Task: estimate the DFT-r2SCAN result for GaBe2CuSe4 [I-42m].
Answer: mean atomic volume 19.4 Å³/atom